1. indium gallium zinc oxide in R3m, rhombohedral, indium-site bismuth: r²SCAN with HSE06 band edges (remark: a charge may not be stable; such peaks were too low in GaN) emission peak energy for radiative electron capture in charge state +2 0.71 eV
2. SiH2(NEt2)2 adsorbed on bare Mo(110), non-dissociative adsorption, θ = 0.65 nm⁻²: rev-vdW-DF2 (remark: the same calculation in r2SCAN+rVV10 missed its lab check; at best metastable, as a reacted form is lower in r2SCAN+rVV10) adsorption energy, defined as E(adsorbate/surface) − E(surface) − E(free adsorbate) -3.34 eV
3. trimethylsilylated α-cristobalite SiO<sub>2</sub>(101) (2.4 OSiMe3/nm², 2.4 OH/nm²), Cl atom (bonded to C of the surface; accepting an H bond from O) of reacted Cl2 (split into CH3Cl (with CH3 from the slab, with no bond to the surface) and Cl (on Si)), adsorbate coverage of 0.61 per nm²: PBEsol ΔSCF on r²SCAN+rVV10 geometries (remark: its lab check passed, but had no case like this; one of several forms of this termination; other products may be lower) Cl 2p3/2 binding energy (referenced to the vacuum level of the adsorbate-free surface, calibrated to one measured line) 205.13 eV
4. [InCl<sub>3</sub>(H<sub>2</sub>O)<sub>3</sub>] (solvent: water), octahedral coordination, spin singlet: ωB97M-V/SMD//B3LYP-D4 with 12 explicit outer waters total IAO charge on the outer water molecules 0.24 e
5. the reaction CH3CH* → CH2CH* + H* on N/Ti-terminated TiN(100): r²SCAN+rVV10//rev-vdW-DF2 (remark: not checked against measurements) surface reaction energy ΔE, each adsorbate in its own cell 0.35 eV
6. clean ruthenium (0001) surface, (benzene)(1,3-cyclohexadiene)ruthenium adsorbed on a full inhibitor layer of butanethiol (bound by BuSH → C4H9S* + ½ H2; 5.7 per nm²), surface cell area 1.57 nm²: transition-state theory on r²SCAN+rVV10 (remark: not checked against measurements; with estimated vibrations) common logarithm of k<sub>des</sub> in s⁻¹ for the molecularly adsorbed species leaving intact at 150 °C 12.6
7. V_O with added H near the a-HfO<sub>2</sub>/a-InGaZnO<sub>4</sub> interface, z = 5.7 Å into amorphous HfO<sub>2</sub>, with z = 0 at interface 1: HSE06 hybrid DFT (remark: one site in one model; one charge is only metastable; the passivant doesn't stay bonded at the defect; includes a wider rearrangement of the stack; this method missed its lab check) thermodynamic transition level ε(+3/+2) relative to the valence band maximum of amorphous InGaZnO<sub>4</sub> 5.88 eV, thermodynamic transition level ε(+3/+1) relative to the valence band maximum of amorphous InGaZnO<sub>4</sub> 3.56 eV
8. amorphous oxide of In and Ga in the atomic ratio 1:2, In atom (bonded to 5 O and 1 H; to 6 O without the defect; 2.08 Å from the defect) at an O vacancy holding two H (charge +2; as one H on metal and a hydroxyl; the missing O was bonded to 1 In and 2 Ga; nearest metals Ga at 1.8 Å, In at 2.1 Å, Ga at 2.2 Å, In at 3.3 Å and Ga at 3.6 Å): r2SCAN meta-GGA (remark: not checked against measurements; a learned potential made the glass; the structure isn't a minimum in HSE06; without the cell's charged background, about 0.2 eV higher per unit of positive charge; with the core hole its sign may differ) initial-state In 1s binding energy relative to the average for indium in the defect-free film 0.06 eV, initial-state In 1s core-level binding energy shift relative to the same atom in the defect-free structure 0.35 eV